| Compound | Case | Functional | Remark | Result |
|---|---|---|---|---|
| single Al adatom at a type-A step edge (square microfacet) of Pt(111) | - | PBEsol | - | E<sub>step</sub> − E<sub>terrace</sub> (adatom at the lower step edge) -1.228 eV |
| InGaZnO<sub>4</sub> (amorphous, low density, 5.24 g/cm³) | O atom (bonded to 2 Ga and 1 Zn at 1.82 to 2.07 Å), defect-free, melt-quenched sample 2 | HSE06 on r²SCAN geometries | such values missed their lab check; a learned potential made the glass; the sign means little, as η is near 1 | ¹⁷O quadrupolar coupling constant C_Q -4.87 MHz |
| the aqueous equilibrium [CeF3(H2O)3] ⇌ [CeF3(OH)]⁻ + 2 H2O + H⁺ | - | ωB97M-V/SMD//B3LYP-D4 with no outer waters and a literature proton hydration energy | this method missed its lab check; the method's mean absolute error on like measurements is 4.1 log units | pK_a at 25 °C 12.7; standard-state reaction Gibbs free energy (25 °C) 72.4 kJ/mol |
| CrB-type NbB | - | rev-vdW-DF2 | not checked against measurements | free energy of formation at 200 °C from harmonic phonons -0.780 eV per atom; free energy of formation at 300 °C from harmonic phonons -0.776 eV per atom; free energy of formation at 400 °C from harmonic phonons -0.771 eV per atom |